Calculated properties

formula; system; method; remark; result
neutral He atom interacting with a neutral Os atom in vacuum; most stable electronic state found, E = 0 for the dissociated atoms; scalar-relativistic Hartree-Fock; not checked against measurements; "pair potential V(r) at r = 0.35 Å 689.6 eV; pair potential V(r) at r = 0.4 Å 487.7 eV; pair potential V(r) at r = 0.45 Å 351.3 eV; pair potential V(r) at r = 0.5 Å 257.0 eV"
an isolated pair of neutral Ti and Sr atoms; lowest electronic state found, relative to the separate atoms; scalar-relativistic ωB97M-V; not checked against measurements; "pair potential V(r) at r = 0.6 Å 838.1 eV; pair potential V(r) at r = 0.7 Å 513.3 eV; pair potential V(r) at r = 0.8 Å 320.3 eV; pair potential V(r) at r = 0.9 Å 201.7 eV; pair potential V(r) at r = 1 Å 131.0 eV; pair potential V(r) at r = 1.1 Å 86.18 eV"